{"formula": "rhombohedral Ga2W3Nb3", "sg": "R32", "xc": "DFT-r2SCAN", "density [g/cm³]": 12.41, "mean distance to the nearest neighbour [Å]": 2.602, "lattice constant a [Å]": 7.177, "lattice constant c [Å]": 8.723, "mean distance from W to its 14 nearest neighbours [Å]": 2.939, "mean distance from Nb to its 14 nearest neighbours [Å]": 2.944}
{"formula": "tetragonal CrMnY4Mg2B2", "sg": "I4/mmm", "xc": "DFT-r2SCAN", "density [g/cm³]": 3.987, "mean distance to the nearest neighbour [Å]": 2.519, "lattice constant a [Å]": 7.352, "lattice constant c [Å]": 8.210, "mean distance from Cr to its 2 nearest neighbours [Å]": 2.072, "mean distance from Mn to its 2 nearest neighbours [Å]": 2.033}
{"formula": "PdAuCu2Sn2", "sg": "Imma", "xc": "DFT-r2SCAN", "density [g/cm³]": 10.59, "mean distance to the nearest neighbour [Å]": 2.687, "lattice constant a [Å]": 5.664, "lattice constant b [Å]": 5.669, "lattice constant c [Å]": 13.04, "mean distance from Pd to its 9 nearest neighbours [Å]": 2.751}
{"formula": "Cd2Ta2O7", "sg": "Fd-3m", "xc": "DFT-HSE06", "density [g/cm³]": 8.237, "mean distance to the nearest neighbour [Å]": 2.045, "lattice constant a [Å]": 10.41, "mean distance from Cd to its 2 nearest neighbours [Å]": 2.253, "observed": "a = 10.376 Å (cubic, romeite type)"}
{"formula": "monoclinic Pt2NbS3Te3", "sg": "Cm", "xc": "r²SCAN+rVV10", "density [g/cm³]": 7.401, "mean distance to the nearest neighbour [Å]": 2.501, "lattice constant a [Å]": 18.61, "lattice constant b [Å]": 3.672, "lattice constant c [Å]": 6.317, "β of the conventional cell [°]": 91.22}
{"formula": "tetragonal PbSnSeTe", "sg": "I-4m2", "xc": "DFT-r2SCAN", "density [g/cm³]": 7.103, "mean distance to the nearest neighbour [Å]": 3.052, "lattice constant a [Å]": 6.303, "lattice constant c [Å]": 12.53, "mean distance from Pb to its 6 nearest neighbours [Å]": 3.147, "mean distance from Sn to its 6 nearest neighbours [Å]": 3.147}
{"formula": "monoclinic Ni2PtPdSi2", "sg": "P21/m", "xc": "DFT-r2SCAN", "density [g/cm³]": 10.42, "mean distance to the nearest neighbour [Å]": 2.318, "lattice constant a [Å]": 6.035, "lattice constant b [Å]": 3.551, "lattice constant c [Å]": 7.066, "β of the conventional cell [°]": 90.11}
{"formula": "tetragonal Cu4AgLi3Ba4As8", "sg": "I-42m", "xc": "DFT-r2SCAN", "density [g/cm³]": 6.042, "mean distance to the nearest neighbour [Å]": 2.726, "lattice constant a [Å]": 6.359, "lattice constant c [Å]": 20.82, "mean distance from Ag to its 4 nearest neighbours [Å]": 2.728, "mean distance from Li to its 4 nearest neighbours [Å]": 2.698}
{"formula": "monoclinic Cd3Zn3SeSTe4", "sg": "Cm", "xc": "DFT-r2SCAN", "density [g/cm³]": 5.509, "mean distance to the nearest neighbour [Å]": 2.585, "lattice constant a [Å]": 18.96, "lattice constant b [Å]": 4.355, "lattice constant c [Å]": 8.661, "β of the conventional cell [°]": 103.2}
{"formula": "hexagonal SnTiHf", "sg": "P-62m", "xc": "DFT-r2SCAN", "density [g/cm³]": 9.363, "mean distance to the nearest neighbour [Å]": 2.815, "lattice constant a [Å]": 7.442, "lattice constant c [Å]": 3.828, "mean distance from Hf to its 11 nearest neighbours [Å]": 3.111}
{"formula": "triclinic Al2Ga4Ag6Se5S7", "sg": "P1", "xc": "DFT-r2SCAN", "density [g/cm³]": 4.879, "mean distance to the nearest neighbour [Å]": 2.370, "lattice constant a [Å]": 5.759, "lattice constant b [Å]": 5.937, "lattice constant c [Å]": 16.43, "mean distance from Se to its 4 nearest neighbours [Å]": 2.534}
{"formula": "Hf7TiTa4Fe4", "sg": "C2/m", "xc": "DFT-r2SCAN", "density [g/cm³]": 13.24, "mean distance to the nearest neighbour [Å]": 2.763, "lattice constant a [Å]": 6.260, "lattice constant b [Å]": 14.37, "lattice constant c [Å]": 6.261, "β of the conventional cell [°]": 90.27}
{"formula": "monoclinic Fe3Ru6TiHf2C3", "sg": "C2/m", "xc": "DFT-r2SCAN", "density [g/cm³]": 10.84, "mean distance to the nearest neighbour [Å]": 2.121, "lattice constant a [Å]": 9.523, "lattice constant b [Å]": 5.707, "lattice constant c [Å]": 6.860, "β of the conventional cell [°]": 93.12}
{"formula": "trigonal Sn2MgCa2BaO8", "sg": "P-3", "xc": "DFT-HSE06", "density [g/cm³]": 4.923, "mean distance to the nearest neighbour [Å]": 2.059, "lattice constant a [Å]": 5.717, "lattice constant c [Å]": 7.237, "mean distance from Sn to its 4 nearest neighbours [Å]": 1.942}
{"formula": "MnPd2Pt2Zn3", "sg": "Pmmm", "xc": "DFT-r2SCAN", "density [g/cm³]": 12.43, "mean distance to the nearest neighbour [Å]": 2.658, "lattice constant a [Å]": 3.447, "lattice constant b [Å]": 4.071, "lattice constant c [Å]": 8.133, "mean distance from Pd to its 12 nearest neighbours [Å]": 2.737}
{"formula": "monoclinic Ag2MgSiTe3S", "sg": "Cm", "xc": "DFT-r2SCAN", "density [g/cm³]": 4.970, "mean distance to the nearest neighbour [Å]": 2.439, "lattice constant a [Å]": 8.517, "lattice constant b [Å]": 8.691, "lattice constant c [Å]": 7.435, "β of the conventional cell [°]": 124.0}
{"formula": "tetragonal Ga2Ni2ScLu3", "sg": "I4mm", "xc": "DFT-r2SCAN", "density [g/cm³]": 9.115, "mean distance to the nearest neighbour [Å]": 2.845, "lattice constant a [Å]": 4.692, "lattice constant c [Å]": 13.68, "mean distance from Sc to its 14 nearest neighbours [Å]": 3.068, "mean distance from Lu to its 14 nearest neighbours [Å]": 3.107}
{"formula": "Zr5Pt", "sg": "Cmmm", "xc": "DFT-r2SCAN", "density [g/cm³]": 8.462, "mean distance to the nearest neighbour [Å]": 2.933, "lattice constant a [Å]": 4.751, "lattice constant b [Å]": 14.82, "lattice constant c [Å]": 3.630, "mean distance from Zr to its 14 nearest neighbours [Å]": 3.243}
{"formula": "orthorhombic ordered MoIn0.5Ga0.5O4", "sg": "Imm2", "xc": "DFT-r2SCAN", "density [g/cm³]": 6.150, "mean distance to the nearest neighbour [Å]": 1.961, "lattice constant a [Å]": 6.569, "lattice constant b [Å]": 6.629, "lattice constant c [Å]": 6.255, "mean distance from Ga to its 6 nearest neighbours [Å]": 1.997}
{"formula": "monoclinic Ti2ZrN3", "sg": "C2/m", "xc": "DFT-r2SCAN", "density [g/cm³]": 6.049, "mean distance to the nearest neighbour [Å]": 2.110, "lattice constant a [Å]": 9.758, "lattice constant b [Å]": 4.386, "lattice constant c [Å]": 6.186, "β of the conventional cell [°]": 108.3}
{"formula": "monoclinic Pb2CdBa3Sr2Te8", "sg": "C2/m", "xc": "DFT-r2SCAN", "density [g/cm³]": 5.768, "mean distance to the nearest neighbour [Å]": 3.312, "lattice constant a [Å]": 16.56, "lattice constant b [Å]": 9.529, "lattice constant c [Å]": 9.521, "β of the conventional cell [°]": 125.1}
{"formula": "monoclinic ordered NiS0.5Se1.5", "sg": "C2/m", "xc": "r²SCAN+D3(BJ)", "density [g/cm³]": 6.226, "mean distance to the nearest neighbour [Å]": 2.309, "lattice constant a [Å]": 9.758, "lattice constant b [Å]": 6.982, "lattice constant c [Å]": 7.771, "β of the conventional cell [°]": 128.9}
{"formula": "monoclinic PtPd3Co4", "sg": "Cm", "xc": "DFT-PBEsol", "density [g/cm³]": 12.20, "mean distance to the nearest neighbour [Å]": 2.456, "lattice constant a [Å]": 5.274, "lattice constant b [Å]": 8.002, "lattice constant c [Å]": 5.013, "β of the conventional cell [°]": 105.2}
{"formula": "cubic Zn4Pt4Rh3IrSc4", "sg": "P-43m", "xc": "DFT-r2SCAN", "density [g/cm³]": 11.70, "mean distance to the nearest neighbour [Å]": 2.704, "lattice constant a [Å]": 6.253, "mean distance from Rh to its 8 nearest neighbours [Å]": 2.707, "mean distance from Ir to its 8 nearest neighbours [Å]": 2.710}
{"formula": "orthorhombic Pt2Pd2CoFe5", "sg": "Pmm2", "xc": "DFT-r2SCAN", "density [g/cm³]": 11.65, "mean distance to the nearest neighbour [Å]": 2.591, "lattice constant a [Å]": 2.740, "lattice constant b [Å]": 3.584, "lattice constant c [Å]": 13.66, "mean distance from Pt to its 12 nearest neighbours [Å]": 2.685}
{"formula": "monoclinic Pd3Te3Se", "sg": "Cm", "xc": "r²SCAN+D3(BJ)", "density [g/cm³]": 8.350, "mean distance to the nearest neighbour [Å]": 2.587, "lattice constant a [Å]": 23.02, "lattice constant b [Å]": 3.947, "lattice constant c [Å]": 6.871, "β of the conventional cell [°]": 95.76}
{"formula": "rhombohedral PbZrSr2O6", "sg": "R3", "xc": "DFT-PBEsol", "density [g/cm³]": 6.652, "mean distance to the nearest neighbour [Å]": 2.168, "lattice constant a [Å]": 5.875, "lattice constant c [Å]": 14.27, "mean distance from Sr to its 6 nearest neighbours [Å]": 2.627}
{"formula": "orthorhombic Ga7BIn4P8As4", "sg": "Fmm2", "xc": "DFT-r2SCAN", "density [g/cm³]": 4.754, "mean distance to the nearest neighbour [Å]": 2.351, "lattice constant a [Å]": 7.882, "lattice constant b [Å]": 7.886, "lattice constant c [Å]": 33.84, "mean distance from Ga to its 4 nearest neighbours [Å]": 2.411}
{"formula": "orthorhombic NiFr2H3F", "sg": "Fmm2", "xc": "DFT-HSE06", "density [g/cm³]": 5.066, "mean distance to the nearest neighbour [Å]": 2.019, "lattice constant a [Å]": 8.366, "lattice constant b [Å]": 8.950, "lattice constant c [Å]": 9.224, "mean distance from H to its nearest neighbour [Å]": 1.523}
{"formula": "orthorhombic Tl3Ta5", "sg": "Cmmm", "xc": "DFT-PBEsol", "density [g/cm³]": 16.57, "mean distance to the nearest neighbour [Å]": 2.901, "lattice constant a [Å]": 8.973, "lattice constant b [Å]": 9.040, "lattice constant c [Å]": 3.751, "mean distance from Ta to its 12 nearest neighbours [Å]": 3.009}
{"formula": "Ca3Hf2TiIr3Ga3", "sg": "Imm2", "xc": "DFT-HSE06", "density [g/cm³]": 10.47, "mean distance to the nearest neighbour [Å]": 2.773, "lattice constant a [Å]": 4.615, "lattice constant b [Å]": 13.80, "lattice constant c [Å]": 6.527, "mean distance from Ti to its 8 nearest neighbours [Å]": 2.762}
{"formula": "Ta3Nb4Mo", "sg": "Im-3m", "xc": "DFT-r2SCAN", "density [g/cm³]": 11.87, "mean distance to the nearest neighbour [Å]": 2.842, "lattice constant a [Å]": 6.563, "mean distance from Mo to its 8 nearest neighbours [Å]": 2.842, "mean distance from Nb to its 8 nearest neighbours [Å]": 2.842}